When the (011) surface plane of KTb2CuS4 in Cmcm, orthorhombic (terminated by Cu over S and S, from the bulk band edges) is calculated with r2SCAN meta-GGA (remark: 4f levels left out), the ionisation energy is 5.04 eV.

When the (101) surface of MgCuAs in P4/nmm (ending in Mg over Cu, from the bulk band edges) is calculated with HSE06 hybrid DFT, the ionisation energy is 2.94 eV.

We ran HSE06 hybrid DFT on the (001) surface plane of AgPtAsS2 in Cmc2_1, orthorhombic (terminated by As over AgPt, from the bulk band edges) and found that its ionisation energy is 5.27 eV.

We ran HSE06 hybrid DFT on the (100) surface plane of Ge3N4 in I-43d, cubic (terminated by half a layer of N over 2 Ge, from the bulk band edges) and found that its ionisation energy is 7.07 eV.

When the (111) surface plane of Ba4MnTaO8 in Cmmm, orthorhombic (terminated by O over 2 Ba, from the bulk band edges) is calculated with HSE06 hybrid DFT, the ionisation energy is 3.52 eV.

When the (110) surface plane of rock-salt BaTe in Fm-3m, cubic (terminated by half a layer of BaTe over BaTe, from the bulk band edges) is calculated with r2SCAN+rVV10, the ionisation energy is 4.59 eV. Measurements on BaTe (cubic, Fm-3m) find an ionisation energy of 4.8 eV (298 K, photoelectric threshold).

We ran r2SCAN meta-GGA on the (110) surface plane of NaAlO2 in Pna2_1, orthorhombic (terminated by NaO over Na, from the bulk band edges) and found that its ionisation energy is 5.85 eV.

We ran r2SCAN meta-GGA on the (001) surface plane of Ge7Si25 in P1, triclinic (terminated by GeSi3 over Ge2Si2, GeSi3 and GeSi3, from the bulk band edges) and found that its ionisation energy is 4.95 eV.

When the (100) surface of BaMnS2 in Cmcm (ending in BaMnS2 over BaMnS2, from the bulk band edges) is calculated with HSE06 hybrid DFT, the ionisation energy is 5.24 eV.

We ran HSE06 hybrid DFT on the (110) surface of GeSi7 in P-43m (ending in 4 Si over GeSi3, from the bulk band edges) and found that its ionisation energy is 5.43 eV.

We ran HSE06 hybrid DFT on the (001) surface plane of Ca4Ru2O9 in P2_1/c, monoclinic (terminated by O over O and O, from the bulk band edges) and found that its ionisation energy is 6.35 eV.

When the (010) surface plane of Rb2TeSe2 in Cmc2_1, orthorhombic (terminated by Rb over Rb and 2 Se, from the bulk band edges) is calculated with HSE06 hybrid DFT, the ionisation energy is 3.52 eV.

We ran r2SCAN+rVV10 on the (10-1) surface of TeO2 in P-1 (ending in O over Te, from the bulk band edges) and found that its ionisation energy is 6.06 eV.

We ran r2SCAN meta-GGA on the (11-1) surface plane of CaNb(PO4)2 in C2/m, monoclinic (terminated by half a layer of CaO2 over O, from the bulk band edges) and found that its ionisation energy is 5.41 eV.

We ran r2SCAN meta-GGA on the (10-1) surface plane of ScRhO3 in P2_1/c, monoclinic (terminated by half a layer of O over Sc, from the bulk band edges) and found that its ionisation energy is 4.85 eV.

When the (10-10) surface plane of Na2BaMg(PO4)2 in P-3, trigonal (terminated by half a layer of BaMg over O, from the bulk band edges) is calculated with r2SCAN meta-GGA, the ionisation energy is 5.07 eV.

When the (101) surface of CuMg2V2O8 in P21/c (ending in O (out of CuO2) over MgO, half a plane of O, V, O, CuO (out of CuO2), O, V, MgO and 2 O, from the bulk band edges) is calculated with r2SCAN meta-GGA, the ionisation energy is 7.81 eV.

When the (10-11) surface plane of Ba7CaIr2O12 in R32, rhombohedral (terminated by Ba over O, from the bulk band edges) is calculated with r2SCAN meta-GGA (remark: The ionisation energy lies outside the usual range, so it may be wrong), the ionisation energy is 2.87 eV.

When the (201) surface plane of Ag2VO2(PO4) in C2/m, monoclinic (terminated by 2 Ag over O, from the bulk band edges) is calculated with r2SCAN meta-GGA, the ionisation energy is 6.74 eV.

When the (011) surface plane of SrIn2Se4 in Fddd, orthorhombic (terminated by 4 Se over In, In and Sr, from the bulk band edges) is calculated with HSE06 hybrid DFT, the ionisation energy is 6.53 eV.

When the (01-11) surface plane of Ba3ZrSn2O9 in P-3m1, trigonal (terminated by ZrSn2O6 over Ba3O3, from the bulk band edges) is calculated with r2SCAN meta-GGA, the ionisation energy is 6.00 eV.

When the (100) surface plane of BaAl4S7 in Pmn2_1, orthorhombic (terminated by BaS over AlS2, from the bulk band edges) is calculated with HSE06 hybrid DFT, the ionisation energy is 6.04 eV.

When the (010) surface plane of ZnInF3 in Cmcm, orthorhombic (terminated by In over 2 F, from the bulk band edges) is calculated with r2SCAN+rVV10, the ionisation energy is 4.49 eV.

We ran HSE06 hybrid DFT on the (101) surface of GaAl3O6 in P-1 (ending in GaAl over 2 O, from the bulk band edges) and found that its ionisation energy is 9.05 eV.